When Mo7Ag (C2/m, #12) (under biaxial strain of +2% in the (001) plane) is calculated with GGA-PBEsol, the longest distance from Mo to its first shell of neighbours is 3.248 Å and the strain normal to the (001) plane is -1.784 %.